DFT results

Task: estimate the HSE06 (partly with r²SCAN force constants) + T-matrix and Boltzmann transport result for a Cr atom occupying a C lattice site (Cr_C) in zincblende SiC (charge +2, 2 unpaired electrons, Cr relaxed off the site, like an interstitial beside a vacancy, no free-carrier scattering) (remark: the same calculation in r2SCAN missed its lab check on dopants that give free carriers; the defect's scattering is probably a little low; leaves out scattering by the defect's spin or reorientation; may not be converged in the phonon mesh; rough, as it's largely extrapolated to long waves; from a small supercell, whose images affect the defect strongly; the force constants are rough).
Answer: lattice thermal conductivity at 300 K (1e21 defects/cm³) 54.9 W/(m K)